{"formula": "Cu4In4SeS7", "sg": "Imm2", "xc": "WC", "remark": "doubtful: it includes the strain energy of another functional's geometry", "energy of mixing ΔE_mix (reference states: CuInS₂ and CuInSe₂, both in space group P4̄m2) [meV/atom]": 2.949}
{"formula": "Cu₄In₄SSe₇", "sg": "Imm2, no. 44", "xc": "WC", "remark": "doubtful: it includes the strain energy of another functional's geometry", "energy of mixing ΔE_mix (reference states: CuInS₂ and CuInSe₂, both in space group P4̄m2) [meV/atom]": 2.345}